We ran HSE06 on a neutral vacancy on the Cu sublattice (V_{Cu}) in HfAuCu4 in F-43m, No. 216 (24-atom cell, chemical potentials of the pure elements) (remark: doubtful: it includes the strain energy of another functional's geometry) and found that its formation energy is 0.79 eV.